Calculated properties

## reduced-density amorphous InGaZnO<sub>4</sub> (ρ = 5.24 g cm⁻³), O atom (bonded to 1 In, 2 Ga and 1 Zn; to 1 In and 2 Ga without the defect; 3.89 Å from the defect) at interstitial H (charge +1; as a hydroxyl; nearest metals Ga at 2.3 Å, Zn at 2.6 Å, Zn at 2.8 Å, Ga at 3.3 Å and In at 3.5 Å)
r2SCAN results
remark: such values missed their lab check; a learned potential made the glass
¹⁷O quadrupole coupling constant (C_Q): 3.91 MHz
quadrupolar asymmetry: 0.50